HfTiSSe3 (#6) by rVV10 → lowest zone-center optical phonon frequency (negative if imaginary) -48.89 1/cm
Ti5Pd3 (P4/mmm) by DFT (PBEsol) → lowest zone-center optical phonon frequency (negative if imaginary) 67.67 1/cm
KIBr2 (R-3m) by SevenNet-0 (machine-learned potential) → lowest zone-center optical phonon frequency (negative if imaginary) 46.55 1/cm
Ba2PtGa (#160) by DFT (PBEsol) → lowest zone-center optical phonon frequency (negative if imaginary) 53.35 1/cm
Ca2AuO2Br (R-3m) by DFT (PBEsol) → lowest zone-center optical phonon frequency (negative if imaginary) 70.51 1/cm
PtAu8 (#139) by EAM (force field) → lowest zone-center optical phonon frequency (negative if imaginary) 62.37 1/cm
CrMnAl2 (#99) by DFT (PBEsol) → lowest zone-center optical phonon frequency (negative if imaginary) 230.9 1/cm
MgMnPd6 (I4mm) by DFT (PBEsol) → lowest zone-center optical phonon frequency (negative if imaginary) 100.5 1/cm
In2PSb (#122) by PET-OMat-S (machine-learned potential) → lowest zone-center optical phonon frequency (negative if imaginary) 49.19 1/cm
Ca8Ga2Si (#12) by MACE-MPA-0 (machine-learned potential) → lowest zone-center optical phonon frequency (negative if imaginary) 40.03 1/cm
PtNiAgAl3 (#156) by PET-OMat-S (machine-learned potential) → lowest zone-center optical phonon frequency (negative if imaginary) 57.16 1/cm
Ag5Se4 (#87) by PET-MAD-S 1.6 (machine-learned potential) → lowest zone-center optical phonon frequency (negative if imaginary) 29.26 1/cm
Ti2V2C3 (C2/m) by DFT (PBEsol) → lowest zone-center optical phonon frequency (negative if imaginary) 230.2 1/cm
SrMg2PtIn (I4mm) by PET-OMAD-S (machine-learned potential) → lowest zone-center optical phonon frequency (negative if imaginary) 68.66 1/cm
VRh8 (#139) by DFT (PBEsol) → lowest zone-center optical phonon frequency (negative if imaginary) 142.8 1/cm
PbCdSn2Te4 (#12) by DFT (PBEsol) → lowest zone-center optical phonon frequency (negative if imaginary) 40.88 1/cm
Pt4AgCu5 (P4/mmm) by PET-MAD-S 1.6 (machine-learned potential) → lowest zone-center optical phonon frequency (negative if imaginary) 42.10 1/cm
CaCu2GeSe4 (#121) by PET-MAD-S 1.6 (machine-learned potential) → lowest zone-center optical phonon frequency (negative if imaginary) 45.97 1/cm
Ti4Ag3 (I4/mmm) by DFT (PBEsol) → lowest zone-center optical phonon frequency (negative if imaginary) 66.14 1/cm
Ti3Se (#82) by DFT (PBEsol) → lowest zone-center optical phonon frequency (negative if imaginary) 92.42 1/cm
TaVCrC2 (#160) by DFT (r2SCAN) → lowest zone-center optical phonon frequency (negative if imaginary) 121.7 1/cm
TiWB2 (#26) by PET-OMAD-S (machine-learned potential) → lowest zone-center optical phonon frequency (negative if imaginary) 156.0 1/cm
Na2ZnSiSe4 (#82) by PET-MAD-S 1.6 (machine-learned potential) → lowest zone-center optical phonon frequency (negative if imaginary) 54.72 1/cm
BeAg2SnSe4 (I-4) by DFT (PBEsol) → lowest zone-center optical phonon frequency (negative if imaginary) 26.59 1/cm
Ag2CuSbTe4 (#121) by DFT (PBEsol) → lowest zone-center optical phonon frequency (negative if imaginary) 37.13 1/cm
Fe2PtPd (#123) by DFT (PBEsol) → lowest zone-center optical phonon frequency (negative if imaginary) 60.88 1/cm
MnGeCl4 (#12) by DFT (LDA) → lowest zone-center optical phonon frequency (negative if imaginary) 64.61 1/cm
Sc3Pd2Cu (#164) by MACE-MPA-0 (machine-learned potential) → lowest zone-center optical phonon frequency (negative if imaginary) 54.34 1/cm
ScZrGa4 (Imm2) by DFT (PBEsol) → lowest zone-center optical phonon frequency (negative if imaginary) 99.95 1/cm
Hf2S3Se (#11) by rVV10 → lowest zone-center optical phonon frequency (negative if imaginary) 22.05 1/cm
V3Cu (#65) by DFT (PBEsol) → lowest zone-center optical phonon frequency (negative if imaginary) 94.47 1/cm
ScTiSi (#129) by optPBE-vdW → lowest zone-center optical phonon frequency (negative if imaginary) 157.7 1/cm